Simulation summary

- ZrSnGe₄Si₂O₁₆ (Cm, No. 8): MACE-MPA-0+D3(BJ) (machine-learned potential) v_t (polycrystal) 4.714 km s⁻¹, Debye temperature Θ_D from the average sound velocity 727.3 K
- ScIn₂Al₃Mg₃O₁₂ (Cm, No. 8): SevenNet-0 (machine-learned potential) v_t (polycrystal) 3.762 km s⁻¹, Debye temperature Θ_D from the average sound velocity 557.7 K
- Si6Ge2CSn3 (Cm): SevenNet-0 (machine-learned potential) (remark: doubtful: it relaxed to a cell whose proportions differ from the given one's by over 8%) v_t (polycrystal) 2.167 km s⁻¹, Debye temperature Θ_D from the average sound velocity 258.4 K
- ordered Sc₀.₆Ga₀.₄N (C2/m, No. 12): DFT-PBEsol v_t (polycrystal) 4.863 km s⁻¹, Debye temperature Θ_D from the average sound velocity 731.9 K